DFT results

Crystal & Symmetry & Method & Result \\
\hline
Ac3CmZr4O14 & R-3m & r2SCAN meta-GGA & actinium 6d occupation number per atom 1.0; occupied Ac 6d band centre relative to the VBM -2.93 eV; actinium 5f occupation number per atom 0.4; occupied Ac 5f band centre relative to the VBM -2.24 eV; per-atom curium 6d orbital population (occupied states) 1.1; center of gravity of occupied Cm 6d states relative to the valence band edge Ev -2.85 eV \\
KTlSiS3 & C2/m & r2SCAN+rVV10 & potassium 3p occupation number per atom 6.0; occupied K 3p band centre relative to the VBM -13.21 eV; thallium 6s occupation number per atom 1.9; occupied Tl 6s band centre relative to the VBM -3.79 eV; thallium 6p occupation number per atom 0.9; silicon 3p occupation number per atom 2.2 \\
B1 scandium monophosphide & - & r2SCAN meta-GGA & scandium 3d occupation number per atom 1.8; phosphorus 3p occupation number per atom 4.1; occupied P 3p band center relative to the Fermi level -2.57 eV \\
SrRuZn2Ga & P4/mmm & r2SCAN meta-GGA & gallium 4p occupation number per atom 2.6; occupied Ga 4p band center relative to the Fermi level -2.23 eV \\
zirconium trisulphide (ZrS3) & Cmcm & r2SCAN+rVV10 & zirconium 4d occupation number per atom 2.7; sulfur 3p occupation number per atom 4.4; occupied S 3p band centre relative to the VBM -2.92 eV \\
GaO8RbSe2 & C2/m & r2SCAN meta-GGA & rubidium 4p occupation number per atom 6.0; occupied Rb 4p band centre relative to the VBM -7.68 eV; gallium 4s occupation number per atom 0.5; occupied Ga 4s band centre relative to the VBM -7.24 eV; gallium 4p occupation number per atom 0.8; occupied Ga 4p band centre relative to the VBM -5.30 eV \\
BaRh2P4 & I4/mmm & r2SCAN meta-GGA & barium 5p occupation number per atom 6.0; occupied Ba 5p band center relative to the Fermi level -13.36 eV; rhodium 4d occupation number per atom 8.4; occupied Rh 4d band center relative to the Fermi level -3.35 eV; phosphorus 3p occupation number per atom 3.6; occupied P 3p band center relative to the Fermi level -4.82 eV \\
Rh3Si & Pnma & r2SCAN meta-GGA & rhodium 4d occupation number per atom 8.3; occupied Rh 4d band center relative to the Fermi level -3.00 eV; silicon 3p occupation number per atom 2.6; occupied Si 3p band center relative to the Fermi level -4.76 eV \\
HfIrZr & Pnma & r2SCAN meta-GGA & hafnium 5d occupation number per atom 3.0; occupied Hf 5d band center relative to the Fermi level -2.53 eV; zirconium 4d occupation number per atom 3.0; occupied Zr 4d band center relative to the Fermi level -2.29 eV; iridium 5d occupation number per atom 7.9; occupied Ir 5d band center relative to the Fermi level -3.42 eV \\
Au3La6Rh & P21/c & r2SCAN meta-GGA & gold 5d occupation number per atom 9.5; occupied Au 5d band center relative to the Fermi level -5.11 eV \\
AuClO3Se & P-1 & r2SCAN+rVV10 & oxygen 2p occupation number per atom 4.8; occupied O 2p band centre relative to the VBM -3.20 eV \\
Ag2InSn2 & P-1 & r2SCAN meta-GGA & tin 5s occupation number per atom 1.6; occupied Sn 5s band center relative to the Fermi level -6.92 eV; tin 5p occupation number per atom 2.6; occupied Sn 5p band center relative to the Fermi level -3.00 eV \\
Au4HfZn3 & P4/mmm & r2SCAN meta-GGA & hafnium 5d occupation number per atom 3.4; occupied Hf 5d band center relative to the Fermi level -3.16 eV; gold 5d occupation number per atom 9.7; occupied Au 5d band center relative to the Fermi level -5.22 eV; zinc 3d occupation number per atom 10; occupied Zn 3d band center relative to the Fermi level -7.80 eV \\
FeBeSi & I4mm & r2SCAN meta-GGA & iron 3d occupation number per atom 7.1; occupied Fe 3d band centre relative to the VBM -1.79 eV; silicon 3p occupation number per atom 2.6; occupied Si 3p band centre relative to the VBM -4.71 eV \\
AuLaPd6 & P4/mmm & r2SCAN meta-GGA & lanthanum 5d occupation number per atom 2.2; occupied La 5d band center relative to the Fermi level -2.80 eV; lanthanum 4f occupation number per atom 0.3; occupied La 4f band center relative to the Fermi level -2.05 eV; palladium 4d occupation number per atom 9.3; occupied Pd 4d band center relative to the Fermi level -2.21 eV \\
BeFe2P & Fm-3m & r2SCAN meta-GGA & iron 3d occupation number per atom 7.1; occupied Fe 3d band center relative to the Fermi level -1.87 eV; phosphorus 3p occupation number per atom 3.3; occupied P 3p band center relative to the Fermi level -6.27 eV \\